Computed values

gas-phase abstraction Ir(acac)(cod) + CH3 → Ir(CH3C(O)CHC(CH2)O)(cod) + CH4, acac: acetylacetonate, cod: 1,5-cyclooctadiene by ωB97X-D3(BJ) → Hirshfeld atomic charge of iridium in product 1 0.20 e, d(C–H) of the new bond in the second product 1.10 Å, C–H Mayer bond order in the second product (new bond) 1.00, Hirshfeld charge on C in the second product -0.17 e